- an adlayer of CO on Al/Cu-terminated θ-CuAl2(101), 1.41 nm² cell: optB88-vdW//rev-vdW-DF2 (remark: not checked against measurements; the surface itself rearranges) coverage-averaged adsorption energy at 8.5/nm², per adsorbate, negative when stable -0.83 eV, coverage-averaged adsorption energy at 10.7/nm², per adsorbate, negative when stable -0.77 eV, coverage-averaged adsorption energy at 12.8/nm², per adsorbate, negative when stable -0.71 eV
- adlayer of cod on Al/Cu-terminated η2-CuAl(001) (axes b < c < a), 1.23 nm² cell, cod: 1,5-cyclooctadiene: RPBE//rev-vdW-DF2 (remark: not checked against measurements) coverage-averaged adsorption energy at 0.8/nm², per adsorbate, negative when stable -0.27 eV, coverage-averaged adsorption energy at 1.6/nm², per adsorbate, negative when stable -0.14 eV, coverage-averaged adsorption energy at 2.4/nm², per adsorbate, negative when stable -0.02 eV